First-principles data

LAK on r²SCAN geometries run on Zn₂SnO₄ (P₄₁₂₂) with 6.25% of the Zn sites occupied by Sb (1.5×10²¹ cm⁻³), r2SCAN cell dimensions of the dopant-free crystal, periodic neutral dopants on 4-coordinate sites with O ligands, local point group 2, spin-orbit effects excluded (remark: not checked against measurements) finished: Fermi level position above the CBM (pristine host, same electron density, compensating jellium) = 1.366 eV
DFT-r2SCAN run on CdTe (F-43m) with Al on 6.25% of the Cd sites (9.0×10²⁰ cm⁻³), periodic array of neutral dopants, at the undoped r2SCAN+rVV10 lattice, no spin-orbit coupling (remark: not checked against measurements) finished: electron Fermi energy (EF − Ec) from the unperturbed host band structure at the same carrier concentration = 1.141 eV, rigid-band DOS at EF of the host at the same n-type carrier concentration = 5.1e+21 per eV per cm³
HSE06 on r²SCAN geometries run on substitutionally In-doped MgZnO₂ (Pmc21, 12.5% of Zn sites, 2.6×10²¹ cm⁻³), neutral dopants arranged periodically in an ordered alloy, fixed undoped r2SCAN cell, without spin-orbit interaction (remark: not checked against measurements; the Fermi level is uncertain) finished: Fermi energy measured from the bottom of the conduction band = 1.502 eV
LAK on r²SCAN geometries run on Te-doped AlSb (F-43m, 6.25% of Sb sites substituted, 1.1×10²¹ cm⁻³), periodically repeated neutral impurity, at the pure host's r2SCAN+rVV10 lattice constants, SOC not included (remark: not checked against measurements; the sampled k-points may miss some valleys) finished: Fermi level position above the CBM (pristine host, same electron density, compensating jellium) = 0.258 eV
TASK on r²SCAN geometries run on Zr-doped GaN (P63mc, 6.25% of Ga sites substituted, 2.7×10²¹ cm⁻³), regularly spaced neutral dopants, constrained to the pristine r2SCAN cell, no SO coupling (remark: not checked against measurements; dopant states pin the Fermi level, so the carrier count is an estimate) finished: electron Fermi energy (EF − Ec) from the unperturbed host band structure at the same carrier concentration = 1.498 eV, rigid-band DOS at EF of the host at the same n-type carrier concentration = 2.3e+21 per eV per cm³
TASK on r²SCAN geometries run on S-doped GaSb (F-43m, 2.7×10²⁰ cm⁻³, 1.56% of Sb sites substituted), periodically repeated neutral impurity, at the pure host's r2SCAN+rVV10 lattice constants, SOC not included (remark: not checked against measurements) finished: electron Fermi energy (EF − Ec) from the unperturbed host band structure at the same carrier concentration = 0.431 eV, rigid-band DOS at EF of the host at the same n-type carrier concentration = 2e+21 per eV per cm³
TASK on r²SCAN geometries run on wurtzite CdSe (P63mc) with an Br-for-Se substitution level of 1.39%, 2.4×10²⁰ per cm³, periodically repeated neutral impurity, at the pure host's r2SCAN+rVV10 lattice constants, SOC not included (remark: not checked against measurements) finished: Fermi level position above the CBM (pristine host, same electron density, compensating jellium) = 0.687 eV
TASK on r²SCAN geometries run on MgZnO₂ (space group 26, Pmc2₁) with an Sb concentration of 6.6×10²⁰ cm⁻³ on Zn sites (3.12% of them), ordered alloy host, neutral dopants in a periodic supercell, lattice fixed at undoped r2SCAN values, Cs site, without spin-orbit coupling (remark: not checked against measurements; another form is close in energy, and other methods may prefer it) finished: Fermi energy measured from the bottom of the conduction band = 0.533 eV
LAK on r²SCAN geometries run on crystalline InGaZnO₄ (R3m) containing 4.9×10²⁰ cm⁻³ of substitutional H on 1% of the O positions, Ga and Zn each in their own layers, supercell of neutral dopants, dopant site with 1 Ga and 3 Zn nearest neighbors, lattice constants from undoped r2SCAN, SOC not included (remark: not checked against measurements) finished: Fermi energy measured from the bottom of the conduction band = 0.702 eV
LAK on r²SCAN geometries run on α-Ga₂O₃ (R-3c) with a 6.25% Ce fraction on the Ga sublattice (2.6×10²¹ cm⁻³), regularly spaced neutral dopants, constrained to the pristine r2SCAN cell, no SO coupling (remark: not checked against measurements; dopant states pin the Fermi level, so the carrier count is an estimate) finished: electron Fermi energy (EF − Ec) from the unperturbed host band structure at the same carrier concentration = 0.187 eV, rigid-band DOS at EF of the host at the same n-type carrier concentration = 4.3e+20 per eV per cm³
DFT-r2SCAN run on BAs (F-43m) with Si on 3.12% of the B sites (1.1×10²¹ cm⁻³), periodic array of neutral dopants, at the undoped r2SCAN lattice, no spin-orbit coupling (remark: not checked against measurements) finished: electron Fermi energy (EF − Ec) from the unperturbed host band structure at the same carrier concentration = 0.301 eV, rigid-band DOS at EF of the host at the same n-type carrier concentration = 6.7e+21 per eV per cm³
DFT-r2SCAN run on GaP (F-43m) with Sn on 6.25% of the Ga sites (1.5×10²¹ cm⁻³), periodic array of neutral dopants, at the undoped r2SCAN lattice, no spin-orbit coupling (remark: not checked against measurements) finished: electron Fermi energy (EF − Ec) from the unperturbed host band structure at the same carrier concentration = 0.309 eV, rigid-band DOS at EF of the host at the same n-type carrier concentration = 9.7e+21 per eV per cm³
LAK on r²SCAN geometries run on Te-doped AlP (F-43m, 3.8×10²⁰ cm⁻³, 1.56% of P sites substituted), regularly spaced neutral dopants, constrained to the pristine r2SCAN cell, no SO coupling (remark: not checked against measurements) finished: Fermi level position above the CBM (pristine host, same electron density, compensating jellium) = 0.214 eV
TASK on r²SCAN geometries run on In2O3 (Ia-3) with Br on 2.08% of the O sites (9.5×10²⁰ cm⁻³), periodic array of neutral dopants, at the undoped r2SCAN lattice, no spin-orbit coupling (remark: not checked against measurements) finished: Fermi level position above the CBM (pristine host, same electron density, compensating jellium) = 1.119 eV
HSE06 on r²SCAN geometries run on Br-doped ZnSe (F-43m, 6.9×10²⁰ cm⁻³, 3.12% of Se sites substituted), regularly spaced neutral dopants, constrained to the pristine r2SCAN cell, no SO coupling (remark: not checked against measurements; the sampled k-points may miss some valleys) finished: Fermi level position above the CBM (pristine host, same electron density, compensating jellium) = 1.217 eV
DFT-r2SCAN run on GaAlAs₂ in the P-4m2 structure with 3.12% substitution of As by S (6.8×10²⁰ cm⁻³), neutral dopants arranged periodically in an ordered alloy, fixed undoped r2SCAN cell, without spin-orbit interaction (remark: not checked against measurements; the sampled k-points may miss some valleys) finished: Fermi energy measured from the bottom of the conduction band = 0.450 eV
HSE06 on r²SCAN geometries run on BN in the cubic F-43m structure with 6.25% of the B atoms replaced by Ge (5.3×10²¹ cm⁻³), regularly spaced neutral dopants, constrained to the pristine r2SCAN cell, no SO coupling (remark: not checked against measurements; the Fermi level is uncertain) finished: Fermi energy measured from the bottom of the conduction band = 1.234 eV
LAK on r²SCAN geometries run on α-Ga₂O₃ (R-3c) with a 2.08% F fraction on the O sublattice (1.3×10²¹ cm⁻³), regularly spaced neutral dopants, constrained to the pristine r2SCAN cell, no SO coupling (remark: not checked against measurements) finished: Fermi level position above the CBM (pristine host, same electron density, compensating jellium) = 1.261 eV
DFT-r2SCAN run on I-doped CdTe (F-43m, 9.0×10²⁰ cm⁻³, 6.25% of Te sites substituted), periodically repeated neutral impurity, at the pure host's r2SCAN+rVV10 lattice constants, SOC not included (remark: not checked against measurements; the sampled k-points may miss some valleys) finished: Fermi energy measured from the bottom of the conduction band = 1.132 eV
TASK on r²SCAN geometries run on hexagonal InN (P63mc) in which C substitutes for 1.39% of the In (dopant concentration 4.5×10²⁰ cm⁻³), periodic charge-neutral dopants, lattice of the undoped crystal from r2SCAN, site point group m, no spin-orbit coupling (remark: not checked against measurements) finished: electron Fermi energy (EF − Ec) from the unperturbed host band structure at the same carrier concentration = 1.173 eV, rigid-band DOS at EF of the host at the same n-type carrier concentration = 9.7e+20 per eV per cm³
DFT-r2SCAN run on rutile GeO2 (P42/mnm) with Sb on 4.17% of the Ge sites (1.5×10²¹ cm⁻³), periodic array of neutral dopants, at the undoped r2SCAN lattice, no spin-orbit coupling (remark: not checked against measurements) finished: Fermi level position above the CBM (pristine host, same electron density, compensating jellium) = 1.288 eV
TASK on r²SCAN geometries run on α-Ga2O3 (R-3c) with Cl on 4.17% of the O sites (2.6×10²¹ cm⁻³), periodic array of neutral dopants, at the undoped r2SCAN lattice, no spin-orbit coupling (remark: not checked against measurements) finished: Fermi level position above the CBM (pristine host, same electron density, compensating jellium) = 1.740 eV
HSE06 on r²SCAN geometries run on crystalline InGaZnO₄ (R3m) at a substitutional Lu doping level of 1.4×10²¹/cm³ (Zn-site fraction 11.1%), gallium and zinc occupying different crystal layers, neutral dopant superlattice, r2SCAN cell parameters of the undoped host, SOC excluded (remark: not checked against measurements) finished: Fermi level position above the CBM (pristine host, same electron density, compensating jellium) = 1.374 eV
r²SCAN on r²SCAN+rVV10 geometries run on γ-InSe in space group R3m with Si on 3.12% of its In sites, N(Si) = 5.3×10²⁰ cm⁻³, 3D bulk layered phase, charge-neutral ordered dopants, site bonded to 3 Se and 1 In, upper half of its layer along z, undoped r2SCAN+rVV10 cell, 3m dopant site, no spin-orbit (remark: not checked against measurements; another form is close in energy, and other methods may prefer it; the sampled k-points may miss some valleys) finished: Fermi level position above the CBM (pristine host, same electron density, compensating jellium) = 0.770 eV
DFT-r2SCAN run on GaN (P63mc) with Ti on 2.78% of the Ga sites (1.2×10²¹ cm⁻³), periodic array of neutral dopants, at the undoped r2SCAN lattice, site symmetry m, no spin-orbit coupling (remark: not checked against measurements; another form is close in energy, and other methods may prefer it; dopant states pin the Fermi level, so the carrier count is an estimate) finished: Fermi energy measured from the bottom of the conduction band = 0.512 eV
HSE06 on r²SCAN geometries run on Zr-doped GaN (P63mc, 2.78% of Ga sites substituted, 1.2×10²¹ cm⁻³), regularly spaced neutral dopants, constrained to the pristine r2SCAN cell, no SO coupling (remark: not checked against measurements) finished: Fermi energy measured from the bottom of the conduction band = 1.326 eV
TASK on r²SCAN geometries run on Se-doped AlP (F-43m, 7.6×10²⁰ cm⁻³, 3.12% of P sites substituted), regularly spaced neutral dopants, constrained to the pristine r2SCAN cell, no SO coupling (remark: not checked against measurements) finished: electron Fermi energy (EF − Ec) from the unperturbed host band structure at the same carrier concentration = 0.370 eV, rigid-band DOS at EF of the host at the same n-type carrier concentration = 3.5e+21 per eV per cm³
HSE06 on r²SCAN geometries run on wurtzite CdSe (P63mc) with Cl on 2.78% of the Se sites (4.9×10²⁰ cm⁻³), periodic array of neutral dopants, at the undoped r2SCAN+rVV10 lattice, no spin-orbit coupling (remark: not checked against measurements) finished: electron Fermi energy (EF − Ec) from the unperturbed host band structure at the same carrier concentration = 1.107 eV, rigid-band DOS at EF of the host at the same n-type carrier concentration = 1e+21 per eV per cm³
DFT-r2SCAN run on anatase TiO2 (I41/amd) with H on 3.12% of the O sites (1.8×10²¹ cm⁻³), periodic array of neutral dopants, at the undoped r2SCAN lattice, no spin-orbit coupling (remark: not checked against measurements) finished: electron Fermi energy (EF − Ec) from the unperturbed host band structure at the same carrier concentration = 0.449 eV, rigid-band DOS at EF of the host at the same n-type carrier concentration = 8.6e+21 per eV per cm³
TASK on r²SCAN geometries run on Zn2SnO4 (P4122) with Ti on 3.12% of the Zn sites (7.7×10²⁰ cm⁻³), periodic array of neutral dopants, site beside 6 O, at the undoped r2SCAN lattice, no spin-orbit coupling (remark: not checked against measurements) finished: Fermi energy measured from the bottom of the conduction band = 0.887 eV
DFT-r2SCAN run on niobium-doped β-Ga₂O₃ (C2/m) at a doping level of 6.3×10²⁰ cm⁻³ (1.67% of the gallium sites), neutral dopants periodically arranged on Cs sites with 6-fold oxygen coordination, undoped lattice constants from r2SCAN, SOC omitted (remark: not checked against measurements; the band is ill-defined, so it's taken as rigid; dopant states pin the Fermi level, so the carrier count is an estimate) finished: Fermi energy measured from the bottom of the conduction band = 0.761 eV
TASK on r²SCAN geometries run on Zn₂SnO₄ (P₄₁₂₂) with 12.5% of the Zn sites occupied by In (3.1×10²¹ cm⁻³), r2SCAN cell dimensions of the dopant-free crystal, periodic neutral dopants on 4-coordinate sites with O ligands, local point group 2, spin-orbit effects excluded (remark: not checked against measurements; another form is close in energy, and other methods may prefer it; the Fermi level is uncertain) finished: Fermi energy measured from the bottom of the conduction band = 1.812 eV